Computed values

When the O-atom transfer RuCl₂(CO)₂(g) + N₂O(g) → RuOCl₂(CO)₂(g) + N₂(g) is calculated with ωB97M-V//ωB97X-D3(BJ) (remark: this method missed its lab check on activation energies; a far lower saddle may exist), the enthalpy of the singlet transition state relative to the separated reactants at 298 K is 90.9 kJ mol⁻¹.

We ran r2SCAN-D4//ωB97X-D3(BJ) on the gas-phase silylation Ga(CH3)3 + Si2Cl6 → Ga(SiCl3)(CH3)2 + SiCl3CH3 (remark: not checked against measurements) and found that its enthalpy of the singlet transition state relative to the separated reactants at 298 K is 101.5 kJ mol⁻¹.

We ran ωB97M-V//ωB97X-D3(BJ) on the gas-phase protonolysis Nb(N(CH₃)₂)5 + CH₃OH → Nb(N(CH₃)₂)4(CH₃O) + HN(CH₃)₂ (remark: this method missed its lab check on activation energies) and found that its enthalpy of the singlet transition state relative to the separated reactants at 298 K is -13.8 kJ mol⁻¹.

When the gas-phase oxidative addition TaHCp2 + CH4 → TaH2(CH3)Cp2 is calculated with PBE0-D3(BJ)//ωB97X-D3(BJ) (remark: the same calculation in ωB97M-V missed its lab check on activation energies; strong spin-orbit coupling is left out), the enthalpy of the singlet transition state relative to the separated reactants at 298 K is 24.2 kJ mol⁻¹.